{"compound": "In₂AlGaPAs₃", "space_group": "Cm", "method": "rSCAN", "remark": "doubtful: it includes the strain energy of another functional's geometry", "E_f [eV/atom]": -0.46}
{"compound": "SrPdCu₂", "space_group": "R3̄m", "method": "MACE-MPA-0 (machine-learned potential)", "E_f [eV/atom]": -0.24}
{"compound": "MgScCoNi3", "space_group": "R3m", "method": "PET-OMat-S (machine-learned potential)", "E_f [eV/atom]": -0.35}
{"compound": "Fr₂KH₃", "space_group": "I4/mmm", "method": "DFT (PBEsol)", "E_f [eV/atom]": -0.13}
{"compound": "Cu₂CdGeTeSSe₂", "space_group": "Cm", "method": "r2SCAN meta-GGA", "E_f [eV/atom]": -0.39}
{"compound": "Ti₄Si₃Pt", "space_group": "Cmmm", "method": "HSE06 hybrid DFT", "E_f [eV/atom]": -0.74}
{"compound": "RbNaIn2Br4", "space_group": "P2/m", "method": "HSE06 hybrid DFT", "E_f [eV/atom]": -1.26}
{"compound": "LaAlSn", "space_group": "P-6m2", "method": "r2SCAN meta-GGA", "E_f [eV/atom]": -0.68}
{"compound": "CoCuGa₂", "space_group": "I4̄m2", "method": "MACE-MPA-0 (machine-learned potential)", "E_f [eV/atom]": -0.14}
{"compound": "SrCa₂I₆", "space_group": "P6̄", "method": "DFT (PBEsol)", "E_f [eV/atom]": -1.78}
{"compound": "HfTiNbSe₆", "space_group": "R3", "method": "rVV10", "E_f [eV/atom]": -1.02}
{"compound": "Hf₂RuZn", "space_group": "Fm3̄m", "method": "RPA@r2SCAN", "E_f [eV/atom]": -0.38}
{"compound": "Ra₂ZnWO₆", "space_group": "Fm3̄m", "method": "DFT (PBEsol)", "E_f [eV/atom]": -2.48}
{"compound": "SrNbNO₂", "space_group": "Ima2", "method": "r2SCAN meta-GGA", "E_f [eV/atom]": -2.55}
{"compound": "HfW₄Se₁₀", "space_group": "P3̄m1", "method": "DFT (PBEsol)", "remark": "doubtful: it includes the strain energy of another functional's geometry", "E_f [eV/atom]": -0.46}
{"compound": "Mn₂CoIn", "space_group": "F4̄3m", "method": "mBEEF", "remark": "not the ground state", "E_f [eV/atom]": 0.07}
{"compound": "CaMgZn₂In", "space_group": "I4̄m2", "method": "DFT-LDA", "remark": "doubtful: it relaxed to a cell whose proportions differ from the given one's by over 8%", "E_f [eV/atom]": -0.22}
{"compound": "Cs₃LaSc₂S₆", "space_group": "Cm", "method": "DFT (PBEsol)", "E_f [eV/atom]": -1.79}
{"compound": "Ga2BNP2", "space_group": "Cm", "method": "rev-vdW-DF2", "remark": "doubtful: it includes the strain energy of another functional's geometry", "E_f [eV/atom]": -0.34}
{"compound": "Sc₂ZrPdCu₂Al₃", "space_group": "Amm2", "method": "vdW-DF3-opt2", "E_f [eV/atom]": -0.60}
{"compound": "LuVO₄", "space_group": "P2/c", "method": "DFT (PBEsol)", "E_f [eV/atom]": -2.97}
{"compound": "SrBiF5", "space_group": "C2/c", "method": "DFT (PBEsol)", "E_f [eV/atom]": -3.08}
{"compound": "TiTaNbC3", "space_group": "P-3m1", "method": "r2SCAN meta-GGA", "E_f [eV/atom]": -0.86}
{"compound": "VMo₂P₃", "space_group": "R32", "method": "rMS-RPBEl", "E_f [eV/atom]": -0.68}
{"compound": "Li₃AgIn₂Cl₆", "space_group": "C2", "method": "r2SCAN meta-GGA", "E_f [eV/atom]": -1.43}
{"compound": "NaSrP", "space_group": "R-3m", "method": "MS2", "remark": "doubtful: it includes the strain energy of another functional's geometry", "E_f [eV/atom]": -0.84}
{"compound": "Sn₃S₂Se", "space_group": "P4/mmm", "method": "r2SCAN meta-GGA", "E_f [eV/atom]": -0.40}
{"compound": "Cu₈SF₆", "space_group": "R3̄", "method": "r2SCAN+D4", "E_f [eV/atom]": -0.98}
{"compound": "Sc₂TiGaO", "space_group": "P4/mmm", "method": "SevenNet-0 (machine-learned potential)", "remark": "doubtful: it relaxed to a cell whose proportions differ from the given one's by over 8%", "E_f [eV/atom]": -1.49}
{"compound": "V2Ru5Ir", "space_group": "Amm2", "method": "r2SCAN+D3(BJ)-ATM", "E_f [eV/atom]": -0.20}
{"compound": "Ti₆TeSe₃", "space_group": "Amm2", "method": "DFT-LDA", "remark": "doubtful: it includes the strain energy of another functional's geometry", "E_f [eV/atom]": -0.87}
{"compound": "ZrNiCuAl", "space_group": "F-43m", "method": "SOGGA11", "E_f [eV/atom]": -0.50}